Computed values

Ge-terminated Si(001)-(2×1), clean apart from the reaction site, with Ge as the top atomic layer, reaction SiCl2* → SiCl* + Cl* (decomposition of an adsorbed fragment; the group's Cl moves to a surface Ge atom that is bonded to its site) bridging neighbouring atoms of two dimers in one row (Ge and Ge), 2.36 nm² cell / HSE06-D3(BJ)//r2SCAN+rVV10 (remark: not checked against measurements; the reference surface relaxed to a lower form) / reaction energy: 0.06 eV